## CSbV₂ (P6₃/mmc, no. 194)
r2SCAN results
density: 7.218 g/cm³
nearest-neighbor distance averaged over all atoms: 2.256 Å
a: 3.177 Å
lattice parameter c: 12.40 Å
average distance from the V site to its 3 nearest neighbors: 2.065 Å

## hexalithium uranate (Li₆UO₆) (R3̄m, no. 166), +3% isotropic strain within the (0001) plane
r2SCAN results
remark: doubtful: two programs disagree under PBEsol
hole effective mass m_h* harmonically averaged over directions: 2.533 mₑ

## ordered SrMg₀.₅Cd₁.₅ (Cm, no. 8)
HSE06 results
density of states N(E) averaged over approximately E_F ± 0.2 eV: 0.560 states/eV per atom

## Cu₃FeS₄ (I4̄2m, no. 121)
r2SCAN results
magnetic moment: 0.38 μB/atom

## copper antimony ditelluride (CuSbTe₂) (Cmmm, no. 65)
PBEsol results
density: 7.495 g/cm³
nearest-neighbor distance averaged over all atoms: 2.761 Å
a: 5.826 Å
cell length b: 8.337 Å
lattice parameter c: 4.019 Å
average distance from the Cu site to its 6 nearest neighbors: 2.777 Å

## ordered In₀.₅Ga₁.₅Al₂NP₃ (Cm, no. 8), applied [100]–[010] shear of +3.6%
HSE06 results
theoretical band gap: 0.00 eV

## Hg₃Se₂Sn₂Te₃ (C2/m, no. 12)
r2SCAN results
mean atomic volume: 27.8 A^3/atom

## MnNa₂O₆Te (R3, no. 146), spin-paired calculation
PBEsol results
energy relative to the FM-initialized state: 1399 meV per Mn atom

## La2Ir3CdSi4 (P-4m2), at 1.5 GPa
PBEsol results
density of states N(E) averaged over approximately E_F ± 0.2 eV: 0.611 states/eV per atom

## C₁₀H₇P₃ (P1̄, no. 2)
HSE06+D3 results
theoretical band gap: 2.52 eV

## methane (CH₄) (I4̄3m, no. 217), at a pressure of 1.5 GPa
TASK results
electron band mass: 0.63 mₑ

## wolframite nickel(II) tungstate, under biaxial strain of +2% in the (010) plane, other dimensions fixed
SevenNet-0 (machine-learned potential) results
energy relative to the unstrained structure: 8.369 meV atom⁻¹
average in-plane stress (tensile positive): 5.817 GPa

## ordered SnS₀.₃₇₅Se₀.₅Te₀.₁₂₅ (P4/mmm, no. 123)
r2SCAN results
density: 5.753 g/cm³
nearest-neighbor distance averaged over all atoms: 2.932 Å
a: 4.234 Å
lattice parameter c: 23.98 Å
average distance from the Sn site to its 6 nearest neighbors: 2.996 Å

## Al₂EuPt (Cmcm, no. 63)
r2SCAN results
longitudinal sound speed in the polycrystalline material: 3.926 km/s
transverse acoustic velocity v_T in polycrystalline form: 2.283 km/s
Debye temperature from elastic wave velocities: 273.5 K

## Ba3HfGeO7 (I4mm)
SCAN results
electron band mass: 0.61 mₑ

## MoNO₅ (C2/c, no. 15), at a pressure of 4 GPa
r2SCAN results
density of states N(E) averaged over approximately E_F ± 0.4 eV: 0.183 states/eV per atom
spin polarisation in the vicinity of the Fermi level: 90.82 %
maximum site-projected spin moment: 0.888 μB

## AgSbSr₂ (Fm3̄m, no. 225)
HSE06 results
mean atomic volume: 31.7 A^3/atom

## Ag2CuNTe4 (I-42m)
HSEsol results
density of states N(E) averaged over approximately E_F ± 0.4 eV: 0.525 states/eV per atom

## TiNbCo5Pt (Pmm2)
r2SCAN results
formation energy: -0.20 eV per atom

## manganese monoboride (MnB) (Cmcm, no. 63)
HISS results
theoretical band gap: 0.00 eV
observed: MnB (Pnma): band gap = 0 eV (a metal, no gap)

## Pb₇Se₈Sn (Fm3̄m, no. 225), -0.5% isotropic strain within the (001) plane
GFN1-xTB (tight binding) results
mean atomic volume: 25.2 A^3/atom

## CoRh₃S₄Sb₄ (R3, no. 146)
r2SCAN results
mean atomic volume: 18.1 A^3/atom

## ordered ZrS₀.₂Se₁.₈ (P3m1, no. 156), at a pressure of 1.5 GPa
rVV10 results
mean atomic volume: 24.8 A^3/atom

## AgClSrTe (P4/nmm, no. 129)
TPSS results
electron band mass: 0.22 mₑ

## Hf5Mn4Ru (P4/mmm)
N12 results
magnetic moment: 0.21 μB/atom

## Co₃NiPd₂ (Imma, no. 74)
PET-OMat-S (machine-learned potential) results
remark: doubtful: it relaxed to a cell whose proportions differ from the given one's by over 8%
Voigt–Reuss–Hill shear modulus: 78.41 GPa
modulus of elasticity (Hill average): 204.6 GPa
ν_VRH: 0.304
longitudinal sound speed in the polycrystalline material: 5.301 km/s
transverse acoustic velocity v_T in polycrystalline form: 2.812 km/s
Debye temperature from elastic wave velocities: 403.0 K

## AgCoRu₆ (Pm3̄, no. 200)
MACE-MPA-0 (machine-learned potential) results
remark: without LO-TO splitting
ω_max(Γ): 280 1/cm

## Ga₂HfMgN₄ (P2/m, no. 10), in the unit cell of MgSc₂HfN₄
r2SCAN results
photon energy at which the absorption coefficient reaches 10 μm⁻¹: 3.209 eV
reflectivity R(λ = 589 nm): 25.66 %
n(589 nm): 3.053
extinction coefficient at 589 nm: 0.038
n(193 nm): 2.432
extinction coefficient at 193 nm: 1.479

## Pd₂PtW (I4/mmm, no. 139), +4.5% isotropic strain within the (001) plane
MS-B86bl results
density of states N(E) averaged over approximately E_F ± 0.2 eV: 0.751 states/eV per atom
avg. Fermi velocity v_F: 3.744 10⁵ m/s

## ordered Hf₂TiSi₀.₅Ge₁.₅ (Amm2, no. 38)
HSE06 results
density of states N(E) averaged over approximately E_F ± 0.2 eV: 0.546 states/eV per atom

## tin ditelluride (SnTe₂) (Pa3̄, no. 205), initial structure: pyrite
r2SCAN+rVV10 results
mean atomic volume: 35.7 A^3/atom

## MgPb₃S₄ (C2/m, no. 12)
r2SCAN results
mean atomic volume: 24.5 A^3/atom